DFT results

isolated Ru adatom on Cu(111) under 3% biaxial compressive strain / transition-state theory on r²SCAN+rVV10 (remark: not checked against measurements; only a scale, as the barrier is under 3 kT) / hopping rate per path in the easiest direction at 25 °C: 9.4e+11 s⁻¹ / hopping rate per path in the easiest direction at 100 °C: 1e+12 s⁻¹ / hopping rate per path in the easiest direction at 250 °C: 1.2e+12 s⁻¹ / hopping rate per path in the easiest direction at 400 °C: 1.2e+12 s⁻¹
monoclinic HfO2 (P21/c), C on O's site next to Mg on Hf's site, in its lowest form at each charge / r²SCAN (remark: its two charges lie on unlike sites or axes; not checked against measurements) / donor level (+/0) above Ev: 2.60 eV / pressure coefficient of the (+1/0) transition level relative to the valence band maximum: 22 meV/GPa / pressure coefficient of the (+1/0) transition level relative to the conduction band, as depth below the CBM: -17 meV/GPa
ordered In0.125Al0.875N (Cm, monoclinic), Ir atom occupying an Al lattice site, chemically ordered alloy, 4b position with a first shell of 4 N at a mean radius of 1.90 Å, each μ fixed at its elemental-phase value / r²SCAN with HSE06 band edges (remark: not checked against measurements) / E_form (EF at midgap): 7.42 eV / favored charge state for the Fermi level at the gap center: 0.00 e
methylated a-SiO2 (SiOCH model) with 2.8 Si-CH3 and 1.4 OH per nm², (1,3-cyclohexadiene)(p-cymene)ruthenium adsorbed on a full inhibitor layer of bis(dimethylamino)dimethylsilane (bound by SiMe2(NMe2)2 + H* → SiC4H12N* + C2H7N; 0.7 per nm²), lateral cell area: 1.45 nm² / transition-state theory on HSE06-D3(BJ)//r²SCAN+rVV10 (remark: not checked against measurements; one patch of a glass that a learned potential made; the slab may have a lower form; with estimated vibrations) / activation energy for molecular desorption from the Arrhenius equation at 250 °C: 0.82 eV / log10(k_des/s⁻¹) for molecular desorption at 150 °C: 9.1 / log10(k_des/s⁻¹) for molecular desorption at 250 °C: 11.0 / log10(k_des/s⁻¹) for molecular desorption at 350 °C: 12.2
Si0.5Ge0.5(100)-(2×1), with one Cl on each dimer atom, etch step Cl(g) → Cl (on its neighbour Si), with the surface's Ge-Si parted (the first reaction of Cl• near the Ge-Si dimer bond of (*Si)2(*SiCl)GeCl), at a site where one Si atom starts bonded to Cl at 2.04, Ge at 2.38, Ge at 2.39, Ge at 2.46 Å, 1.22 nm² cell / r²SCAN+rVV10 (remark: a structure isn't fully relaxed; its electronic state is in doubt; one random arrangement of the alloy) / length of the newly formed Si-Cl bond in the product: 2.09 Å
clean ruthenium (0001) surface, reaction RuCpEt(CO)2 → Ru(C5H5)Et(CO)* + CO* (RuCpEt(CO)2 = dicarbonyl(cyclopentadienyl)(ethyl)ruthenium) at a full inhibitor layer of (dimethylamino)trimethylsilane (bound by SiMe3(NMe2) → SiC5H14N* + ½ H2; 1.9 per nm²), lateral cell area: 1.57 nm² / r²SCAN+rVV10 (remark: not checked against measurements; the inhibitors move aside, over an unknown barrier; the top may be a constrained point on the way into the layer) / ETS − E(separated reactants): -0.13 eV / inhibitor-induced shift in transition-state energy (inhibited minus uninhibited surface, each at its best site): 3.04 eV
single Mo adatom on the Au(111) surface / transition-state theory on RPBE with r²SCAN+rVV10's prefactor (remark: the same calculation in r2SCAN+rVV10 missed its lab check on barriers; only a scale, as the barrier is under 3 kT) / hopping rate per path in the easiest direction at 25 °C: 3.2e+11 s⁻¹ / hopping rate per path in the easiest direction at 100 °C: 4.5e+11 s⁻¹ / hopping rate per path in the easiest direction at 250 °C: 6.6e+11 s⁻¹ / hopping rate per path in the easiest direction at 400 °C: 8.2e+11 s⁻¹
gaseous SbH2I, name: dihydridoiodoantimony / ωB97X-D3(BJ) / Hirshfeld charge on Sb: 0.23 e / Hirshfeld partial charge on each hydrogen atom: -0.05 e / Hirshfeld charge on I: -0.14 e
elementary step SiBrCl2* + * → SiBrCl* + Cl* on NbSi2(10-12) with Si termination / RPBE//rev-vdW-DF2 / energy barrier for the surface reaction from the adsorbed initial state: 0.27 eV
gaseous Sc(NH2)3 / PBE0-D3(BJ) / d_Sc-N (central atom-ligand bond): 1.994 Å / IAO partial charge of the central Sc atom: 1.40 e / atoms-in-molecules (AIM) charge of the central Sc atom: 2.03 e
F⁻-induced Si–O bond scission in the SiO2 model cluster SiF3-OSi(OSiH3)3 in water, with 3 extra explicit water molecules and 1 M etchant, via an associative route / ωB97M-V/SMD//B3LYP-D4 (remark: this method missed its lab check) / electronic part (gas phase) of the Gibbs activation barrier at 25 °C: 97.3 kJ/mol / continuum solvation contribution to ΔG‡ at 25 °C: -49.5 kJ/mol / zero-point vibrational energy (ZPVE) contribution to the Gibbs energy of activation at 25 °C: -10.2 kJ/mol / thermal enthalpy term in the activation free energy at 25 °C: -4.3 kJ/mol / −TΔ‡S (25 °C): 6.7 kJ/mol
clean molybdenum (110) surface, full inhibitor layer of CF3COOH (bound by CF3COOH → C2OF3* + O* + ½ H2), 1.54 nm² slab cell, inhibitor loading 3.9 molecules/nm² / r²SCAN+rVV10 (remark: the first product reacted further) / average O-Mo bond length to the surface: 2.18 Å / average C-Mo bond length to the surface: 2.26 Å / mean qB of the largest adsorbed fragment of each molecule: -1.19 e / inhibitor-induced change in the dipole moment of the cell, relative to the uninhibited surface, positive if its positive end points away from the surface: -1.21 e Å